1. α-cristobalite SiO2(101) with 4.9 single Si-OH groups per nm², reaction O-AlEt2* + O3 → O-AlEt(OOOEt)* (oxidant's insertion; following O-H* + AlEt3 → O-AlEt2* + C2H6; the grafted Al is bonded to one O and one OH of the surface), 1.63 nm² supercell: RPBE//r²SCAN+rVV10 (remark: not checked against measurements; a barrierless path may exist; a lower path may exist; a spin crossing wasn't calculated; an electron probably moves on adsorption; its electronic state is in doubt; one determinant describes ozone poorly; the surface has already gained unpaired spins) Ea (relative to the adsorbed state) 0.11 eV